At the GGA-PBEsol level, substitutional Al on the Zn site (Al_Zn) (site 1 of 4) in BeZn7Te8 (Amm2) (1 of 14 replaced) shows a theoretical widest gap near the Fermi level of 1.361 eV and a theoretical gap between filled and empty levels of 0.000 eV.